First-principles data

When rock-salt lanthanum arsenide (Fm-3m, No. 225) (+4.5% biaxial strain in the (001) plane) is calculated with SevenNet-l3i5 (machine-learned potential), the lowest optical phonon at the zone centre (negative if imaginary) is 41.79 cm⁻¹.

When AlGaNP (P3m1, No. 156) is calculated with SevenNet-0 (machine-learned potential), the lowest optical phonon at the zone centre (negative if imaginary) is 110.7 cm⁻¹.